Task: estimate the PBE result for a β-SiC(110) slab (H-terminated 13.9 Å slab).
Answer: surface energy referenced to the bulk and molecular H2 -0.080 J m⁻²

Q: What does PBE give for an ordered Si0.5Ge0.5(0001) slab [R-3m, #166] (H-terminated 19.4 Å slab)?
A: The surface energy referenced to the bulk and molecular H2 is 0.282 J m⁻².

Task: estimate the PET-MAD-S 1.6 (machine-learned potential) result for the (100) surface of Si3GeSn2 [Imm2] (8.2 Å film, hydrogen-capped).
Answer: surface energy referenced to the bulk and molecular H2 0.338 J m⁻²

Q: What does SCAN give for a hexagonal-diamond Ge(10-10) slab [P63/mmc, #194] (H-terminated 13.9 Å slab) (remark: doubtful: it includes the strain energy of another functional's geometry)?
A: The surface energy referenced to the bulk and molecular H2 is 0.348 J m⁻².